Crystal  Space group  Case  Functional  Remark  E_surf [J m-2]
ordered TaAs0.5P0.5  Imm2  (100) facet, 10.1 Å film  GGA-PBEsol  -  2.70
YSc3In2N6  C2/m  (100) facet, 14.6 Å film  DFT-LDA  doubtful: it includes the strain energy of another functional's geometry  2.47
Zr2CSi  Pmc2_1  (010) facet, 10.1 Å film  PET-OMat-S (machine-learned potential)  -  1.90
TiCrH  Amm2  (110) facet, 7.5 Å film  GGA-PBEsol  doubtful  2.54
ordered In0.2Ga0.8Sb  R3m  (11-20) facet, 6.6 Å film  RPBE  doubtful: it includes the strain energy of another functional's geometry  0.34
gamma-Nb4N3  I4/mmm  (100) facet, 6.5 Å film  GGA-PBEsol  -  1.94
ordered Hf0.5Zr0.5O2  P2_1/c  (001) facet, 10.8 Å film  GGA-PBE  -  1.28
tetragonal Ba-122  I4/mmm  (101) facet, 3.7 Å film  MACE-MPA-0 (machine-learned potential)  -  0.95
ordered ReSi0.5Ge0.5  P2_1  (100) facet, 14.6 Å film  GGA-PBE  -  1.86
ThCr2Si2-type BaRh2As2  -  (101) facet, 11.5 Å film  r²SCAN  -  0.83
B20 nickel monosilicide  P2_13  (001) facet, 11.2 Å film  DFT-LDA  doubtful: it includes the strain energy of another functional's geometry  1.16
TaNbCTe  Imm2  (100) facet, 9.6 Å film  vdW-DF-cx  doubtful: it includes the strain energy of another functional's geometry  1.15